Simulation summary

orthorhombic Sr3Cu9Ga2 (space group Immm)
functional: r2SCAN
permittivity at 633 nm (ε1): -8.3
permittivity at 633 nm (ε2): 10

orthorhombic La3YP4 (space group Cmmm)
functional: r2SCAN+rVV10
permittivity at 633 nm (ε1): 8.1
permittivity at 633 nm (ε2): 8.6

Mo2AlC MAX phase (space group P63/mmc)
functional: r2SCAN
permittivity at 633 nm (ε1): -1.4
permittivity at 633 nm (ε2): 15

monoclinic Sr3Pd2Sb4 (space group C2/m)
functional: r2SCAN+rVV10
permittivity at 633 nm (ε1): 6.7
permittivity at 633 nm (ε2): 18

monoclinic Li2ZrSnSe4 (space group P2/m)
functional: r2SCAN
permittivity at 633 nm (ε1): 3.7
permittivity at 633 nm (ε2): 8.3

HoAuIn (space group P-62m)
functional: r2SCAN
permittivity at 633 nm (ε1): 0.82
permittivity at 633 nm (ε2): 20

Sc2RhGa (space group Fm-3m)
functional: r2SCAN
permittivity at 633 nm (ε1): 0.05
permittivity at 633 nm (ε2): 6.2

tetragonal NiRh3In4 (space group I4/mmm)
functional: r2SCAN
permittivity at 633 nm (ε1): -1.7
permittivity at 633 nm (ε2): 13

trigonal LiPd2Sn2 (space group P-3m1)
functional: r2SCAN
permittivity at 633 nm (ε1): 2.7
permittivity at 633 nm (ε2): 20

Ti3VN (space group Pm-3m)
functional: r2SCAN
permittivity at 633 nm (ε1): 4.2
permittivity at 633 nm (ε2): 18

cubic MgRhPdCu (space group F-43m)
functional: r2SCAN
permittivity at 633 nm (ε1): -6.5
permittivity at 633 nm (ε2): 23

tetragonal MgPd2Au6 (space group P4_2/mnm)
functional: r2SCAN
permittivity at 633 nm (ε1): -7.8
permittivity at 633 nm (ε2): 12

Sr4Cu3Ga (space group Pmm2)
functional: r2SCAN
permittivity at 633 nm (ε1): -5.5
permittivity at 633 nm (ε2): 8.9

Y2ScZrO (space group P4/mmm)
functional: r2SCAN
permittivity at 633 nm (ε1): -3.4
permittivity at 633 nm (ε2): 21

monoclinic Mg2ZnAl3 (space group Cm)
functional: r2SCAN
permittivity at 633 nm (ε1): -6.2
permittivity at 633 nm (ε2): 57

cubic HfNi4Cu (space group F-43m)
functional: r2SCAN
permittivity at 633 nm (ε1): -14
permittivity at 633 nm (ε2): 25